First-principles data

Within r2SCAN and r2SCAN+rVV10, monoclinic Sn2Zn2SbP3 (C2) is found to have a static k value of 14.5.
Within r2SCAN and PBEsol+U, AgCrTiS4 (Cm) is found to have a static k value of 60.9.
Within r2SCAN meta-GGA, tetragonal Sn2ZnCdCu4S8 (P-42m) is found to have a static k value of 12.5.
Within r2SCAN and r2SCAN+rVV10, As2P (C2/m) is found to have a static k value of 10.0.
Within r2SCAN and r2SCAN+rVV10, triclinic AuPb2I7 (P-1) is found to have a static k value of 22.0.
Within PBEsol+U, ilmenite-type MnNiO3 is found to have a static k value of 12.9.
Within r2SCAN and HSE06, trigonal SrGeIrO6 (P-31c) is found to have a static k value of 13.8.
Within r2SCAN meta-GGA, cubic Ga8As7P (F-43m) is found to have a static k value of 13.2.
Within r2SCAN+U and HSE06, LiLa2FeO6 (R-3) is found to have a static k value of 27.7.
Within r2SCAN and r2SCAN+rVV10, tetragonal YBaSe2F (P4/mmm) is found to have a static k value of 26.0.
Within r2SCAN meta-GGA, Na2Cd(PO4)F (Pnma) is found to have a static k value of 6.6.
monoclinic Ga2ZnTeO6 (C2/c) was studied in r2SCAN meta-GGA, where its static k value equals 15.1.
FeOF (P42/m) was studied in r2SCAN+U and HSE06, where its static k value equals 13.3.
Within r2SCAN meta-GGA, trigonal Bi2LaLi3 (P-3m1) is found to have a static k value of 28.7.
orthorhombic WCa2SrN4 (Pbca) was studied in r2SCAN meta-GGA, where its static k value equals 13.3.
Within r2SCAN and r2SCAN+rVV10, K(NH3)2NH2 (C2221) is found to have a static k value of 6.0.
Within r2SCAN meta-GGA, monoclinic YPb2SbO6 (C2/c) is found to have a static k value of 42.8.
Within r2SCAN meta-GGA, InNbO4 (C2/m) is found to have a static k value of 19.3.
Within r2SCAN and r2SCAN+rVV10, monoclinic SnTiO3 (P21/m) is found to have a static k value of 24.6.
h-ScMnO3 was studied in r2SCAN+U and HSE06, where its static k value equals 15.7.
Within r2SCAN and r2SCAN+rVV10, rhombohedral HgAsP (R3m) is found to have a static k value of 13.5.
Within r2SCAN and r2SCAN+rVV10, orthorhombic MoWSe4 (Cmm2) is found to have a static k value of 12.2.
orthorhombic MnB2F8 (Pnma) was studied in r2SCAN+U and HSE06 (remark: has imaginary modes), where its static k value equals 4.9.
monoclinic LaSiTe3 (P21/c) was studied in r2SCAN and r2SCAN+rVV10, where its static k value equals 15.4.